The (110) face of VFeGa (I4mm) (14.1 Å film) was studied in HSE06, where its computed band gap equals 0.00 eV.
The (100) face of AgHg₂AlSe₄ (I4̄2m) (15.0 Å film) was studied in HSE06, where its computed band gap equals 1.56 eV.
Within optB86b-vdW, MgZrN₂ (Pnma) is found to have a computed band gap of 1.42 eV.
Ca₆PdAu₅ (Cmmm) was studied in HISS, where its computed band gap equals 0.00 eV.
CuGa₂Te₄ (I4̄2m) was studied in HISS, where its computed band gap equals 0.00 eV.
Within WC, the (101) face of Y₃CuZn₂ (P4/mmm) (13.2 Å film) is found to have a computed band gap of 0.00 eV.
Within r2SCAN, the (11-20) surface of KMnVF6 (P312) (10.9 Å film) (remark: doubtful) is found to have a computed band gap of 1.07 eV.
The (001) surface of Pb2SnS3 (Immm) (12.4 Å film) was studied in HSE12s, where its computed band gap equals 1.25 eV.